When Zn_3 on bare Si(100)-p(2×2) featuring buckled surface dimers, no passivation (no reaction with the surface) is calculated with r2SCAN+rVV10 (remark: this method missed its lab check; may include a change of the surface itself), the flat-lying to heaped or upright conversion energy is 0.52 eV.